wurtzite GaN with Sc on 8.33% of the cation sites (stress-free, one quasi-random Ga44Sc4N48 cell) was studied in PBEsol (remark: the same calculation in HSE06 missed its lab check), where its calculated electronic band gap (counting any defect levels) equals 2.1 eV.
Within r2SCAN+rVV10, La,F-codoped polar orthorhombic HfO2 (Pca2₁) with La on 12.5% of cation sites and F on 6.25% of anion sites (zero pressure, one Hf28La4O60F4 SQS) (remark: not checked against measurements) is found to have a calculated electronic band gap (counting any defect levels) of 4.7 eV.
Within HSE06 on r2SCAN+rVV10 geometries, AlN (wurtzite), La content 33.3% of cation sites (zero pressure, one Al32La16N48 SQS) (remark: this method missed its lab check) is found to have a calculated electronic band gap (counting any defect levels) of 2.9 eV.
Within HSE06 on r2SCAN+rVV10 geometries, monolayer MoSSe (Se-Mo-S from bottom to top) on monolayer MoSe2 with AbA BcB stacking (stacking order: bottom → top, anions: uppercase, in-plane lattices: strained to match) (remark: not checked against measurements) is found to have a calculated electronic band gap of 1.7 eV.
cubic (B1) Al0.67Sc0.33N with 4.17% cation-site Be and 4.17% anion-site O substitution (zero pressure, one Al30Sc16Be2N46O2 SQS) was studied in r2SCAN (remark: the same calculation in HSE06 missed its lab check), where its calculated electronic band gap (counting any defect levels) equals 1.9 eV.
Within DD-PBE0 on r2SCAN+rVV10 geometries, Ti-site-substituted SrTiO3 in the perovskite structure (1 Hf per 4 f.u.) (epitaxial (110) film, +2% in-plane biaxial strain, P1 symmetry) (remark: not checked against measurements; for one orientation of the dopants) is found to have a calculated electronic band gap of 4.0 eV.
NaCl-type GaN with Sc substituting 50% of the cations (zero pressure, one Ga24Sc24N48 SQS) was studied in HSE06 on r2SCAN+rVV10 geometries (remark: this method missed its lab check), where its calculated electronic band gap (counting any defect levels) equals 2.5 eV.
Mg-doped polar orthorhombic Hf0.5Zr0.5O2 (Pca2₁) with Mg on 3.12% of cation sites and charge-compensating vacancies on 1.56% of O sites ((001) epitaxial film, biaxial strain of +2%, alloy modelled by one Zr16Hf15MgO63 SQS, spatially uniform switching by oxygen transit through the metal planes, via Pbcm) was studied in HSE06 on r2SCAN+rVV10 geometries, where its calculated electronic band gap (at the transition state) equals 4.8 eV.
Within HSE06 on r2SCAN+rVV10 geometries, layered hexagonal (held flat) GaN with In on 33.3% of the cation sites (clamped to the wurtzite phase's (0001) plane at -2% biaxial strain, one quasi-random Ga32In16N48 cell) (remark: this method missed its lab check) is found to have a calculated electronic band gap (counting any defect levels) of 2.2 eV.
anatase TiO2 co-doped with 2 Zn and 4 Ta on Ti sites per 12 formula units (lowest-energy config. found, stress = 0, SG P-1) was studied in PBEsol (remark: not checked against measurements), where its calculated electronic band gap equals 2.6 eV.
a parallel bilayer of HfS2 on H-MoTe2 in AbA CaB stacking (stacking order: bottom → top, anions: uppercase, in-plane lattices: strained to match) was studied in rev-vdW-DF2 (remark: not checked against measurements; rough, as the gap is nearly or fully closed; a negative gap means that bands overlap), where its calculated electronic band gap equals 0.0 eV.
Within PBEsol, Ruddlesden-Popper Sr2TiO4 with 2 Al for Ti and 1 O vacancy in 4 formula units (lowest arrangement found, stress-free, space group Cmmm) (remark: not checked against measurements) is found to have a calculated electronic band gap of 1.4 eV.
Within HSE06 on r2SCAN+rVV10 geometries, polar orthorhombic (Pca21) ZrO2 with Y on 6.25% of the cation sites and compensating vacancies on 1.56% of the O sites, with the dopants filling adjacent cation planes in turn, normal to the polar phase's c axis (stress-free, Zr30Y2O63 cell) (remark: not checked against measurements) is found to have a calculated electronic band gap (counting any defect levels) of 5.2 eV.
Within rev-vdW-DF2 with spin-orbit coupling, 1L-PtSe2 on polar 1L-Ga2Se3 (α-In2Se3 type) (1×1-on-1×1 interface, polar layer strained to the common lattice, its dipole oriented away from the PtSe2 adjoining its hexacoordinate side) (remark: not checked against measurements) is found to have a calculated electronic band gap of 0.5 eV.
Yb-doped polar orthorhombic HfO2 (Pca2₁) with Yb on 12.5% of cation sites and charge-compensating vacancies on 3.12% of O sites (zero pressure, one Hf28Yb4O62 SQS) was studied in PBEsol (remark: not checked against measurements; 4f levels left out), where its calculated electronic band gap (counting any defect levels) equals 3.8 eV.
Al-doped polar orthorhombic Hf0.5Zr0.5O2 (Pca2₁) with Al on 6.25% of cation sites and charge-compensating vacancies on 1.56% of O sites ((111) epitaxial film, biaxial strain of -2%, alloy modelled by one Hf15Zr15Al2O63 SQS, spatially uniform switching by oxygen transit through the metal planes, via Pbcm) was studied in HSE06 on r2SCAN+rVV10 geometries (remark: the polar phase is strongly distorted), where its calculated electronic band gap (at the transition state) equals 5.0 eV.
polar orthorhombic (Pca21) HfO2 with Gd on 6.25% of the cation sites and compensating vacancies on 1.56% of the O sites ((001) film at +1% biaxial strain, one quasi-random Hf30Gd2O63 cell) was studied in LDA (remark: not checked against measurements; 4f levels left out), where its calculated electronic band gap (counting any defect levels) equals 3.4 eV.
tin-doped monoclinic HfO2, S.G. P21/c, 6.25% cation-site doping, 3.12% of O sites vacant and uncompensated (zero pressure, one Hf30Sn2O62 SQS) was studied in LDA (remark: not checked against measurements), where its calculated electronic band gap (counting any defect levels) equals 2.8 eV.
antipolar orthorhombic Pbca ZrO2 with a scandium cation fraction of 6.25% and a compensating oxygen-vacancy concentration of 1.56% of O sites (lattice-matched to the polar phase's (111) plane under +3% biaxial strain, own minimum-energy orientation, cation disorder from a single Zr30Sc2O63 SQS) was studied in PBEsol (remark: not checked against measurements), where its calculated electronic band gap (counting any defect levels) equals 3.6 eV.
Pca2₁ HfO2 with 6.25% Sn on the cation sites (zero pressure, one Hf30Sn2O64 SQS) was studied in HSE06 (remark: not checked against measurements), where its calculated electronic band gap (counting any defect levels) equals 5.6 eV.
Within HSE06, tetragonal (P42/nmc) ZrO2 with In on 3.12% of the cation sites and Ta on 3.12% of the cation sites (stress-free, one quasi-random Zr30InTaO64 cell) (remark: not checked against measurements) is found to have a calculated electronic band gap (counting any defect levels) of 5.6 eV.
Er-doped polar orthorhombic Hf0.5Zr0.5O2 (Pca2₁) with Er on 6.25% of cation sites and charge-compensating vacancies on 1.56% of O sites ((111) film, biaxial strain ε = -2%, one quasi-random cation arrangement in a Hf15Zr15Er2O63 cell) was studied in r2SCAN+rVV10 (remark: not checked against measurements; 4f levels left out), where its calculated electronic band gap (counting any defect levels) equals 3.8 eV.
Within HSE06 on r2SCAN+rVV10 geometries, monoclinic (P21/c) ZrO2 with Lu on 6.25% of the cation sites and compensating vacancies on 1.56% of the O sites (stress-free, one quasi-random Zr30Lu2O63 cell) (remark: not checked against measurements) is found to have a calculated electronic band gap (counting any defect levels) of 5.0 eV.
indium and niobium co-doped tetragonal-phase ZrO2 (P42/nmc), at 6.25% and 6.25% of cation sites, respectively (zero pressure, one Zr28In2Nb2O64 SQS) was studied in LDA (remark: not checked against measurements), where its calculated electronic band gap (counting any defect levels) equals 3.3 eV.